DFT results

With r2SCAN+rVV10, we obtain for polar orthorhombic ZrO2 (space group 29) with cation-site Ga at 6.25% and compensating O vacancies on 1.56% of the O sublattice ((001) film at +1% biaxial strain, one quasi-random Zr30Ga2O63 cell) a Born effective charge Z* of Ga (average) of 3.48 e, a Born effective charge Z* of Zr (average) of 5.34 e and a Born effective charge Z* of O (average) of -2.65 e. Calculations on wurtzite GaN alloyed with Lu at 8.33% of the cation sites ((0001) film at 0% biaxial strain, one quasi-random Ga44Lu4N48 cell) with r2SCAN+rVV10 yield a mean Z*⊥(Ga), perpendicular to c of 2.65 e, a mean Born dynamical charge of Ga along [0001] or [001] (c axis) of 2.78 e, a mean Z*⊥(Lu), perpendicular to c of 2.81 e, a mean Born dynamical charge of Lu along [0001] or [001] (c axis) of 3.15 e, a mean Z*⊥(N), perpendicular to c of -2.67 e and a mean Born dynamical charge of N along [0001] or [001] (c axis) of -2.81 e.